Computed values

crystal	space group	functional	result
LiBaScSe3	Cmcm	r2SCAN shifted to the HSE06 gap	refractive index na at 589 nm 2.82; refractive index along the b axis at 589 nm 2.64; c-axis refractive index at 589 nm 2.74
C₁₅H₁₂N₂O₂	P2₁	r2SCAN+rVV10 shifted to the HSE06 gap	refractive index (589 nm, nearly ⊥ bc plane) 1.61; 589 nm refractive index for polarization 10° off the c-axis 2.02; refractive index along the b axis at 589 nm 2.18